Q: What does AM05 give for cubic Mn3Rh intermetallic [No. 221] (+2.25% biaxial strain in the (001) plane) (remark: doubtful)?
A: The total energy per atom referenced to zero strain is 14.00 meV atom⁻¹ and the mean in-plane stress σ_∥ (positive = tensile) is 8.384 GPa.

Task: estimate the PET-OMAD-S (machine-learned potential) result for rhombohedral MoTiCN [No. 166].
Answer: stiffness matrix element C44 158.7 GPa, Poisson's ratio ν_H in the Hill approximation 0.321, longitudinal wave speed c_L in a polycrystal 7.510 km s⁻¹, transverse wave speed c_T in a polycrystalline solid 3.854 km s⁻¹ and θ_D^el 600.0 K

Task: estimate the r²SCAN result for cubic W3Rh intermetallic [No. 223].
Answer: density 17.61 g/cc, mean nearest-neighbour (NN) spacing 2.563 Å, lattice parameter a 4.978 Å and avg. NN distance at the W site (14 neighbors) 2.893 Å

Q: What does r2SCAN+D3(BJ) give for tetragonal Zn5Cu4 intermetallic [No. 139] (at 16 GPa)?
A: The atomic volume is 11.2 Å³/atom.

Task: estimate the GAM result for trigonal Ga6P2AsSb3 [No. 156].
Answer: ΔH_f -0.18 eV per atom

Task: estimate the GGA-PBEsol result for Ba2MgCd3Ge4 [C222] (+1% biaxial strain in the (001) plane).
Answer: calculated VBM–CBM gap 0.00 eV

Task: estimate the HSE result for La2W4SiGe3C2 [I4mm].
Answer: calculated VBM–CBM gap 0.00 eV

Q: What does LDA give for ZrTiMo2S8 [Cm] (remark: doubtful: it includes the strain energy of another functional's geometry)?
A: The formation energy referenced to the Pm phases of TiMoS4 and ZrMoS4 is 6.144 meV atom⁻¹.